Simulation summary

Be2SiO4 [R-3]
functional: DFT-HSE06
net magnetic moment: 0.00 μB/atom

Bi2 Co1 La6 [P4/mnc, No. 128]
functional: DFT-r2SCAN
net magnetic moment: 0.00 μB/atom